First-principles data

4H-NbSe2, Cd atom occupying a Nb lattice site (Cd_Nb) (site 3 of 3), 1/12 substitution by GFN1-xTB (tight binding) → DOS near EF (about ±0.4 eV) 1.066 states/eV per atom